DFT results

| Compound | System | Theory | Remark | Point-defect segregation energy from bulk WSi2 (negative if exothermic) [eV] |
|---|---|---|---|---|
| diffusion of the pair of substitutional Cu and a vacancy on Si sites along the (103)[010] symmetric tilt grain boundary in C11b WSi2 | - | RPBE | not checked against measurements | -2.05 |
| diffusion of the interstitial C along the coincidence interface of tetragonal WSi2(110) with Si-terminated 3C-SiC(111) | matched at 4:9 surface cells, rotated by 0.2°, SiC strained by -1.7% and -2.5% | DFT-r2SCAN | this method missed its lab check; an idealized interface | -4.63 |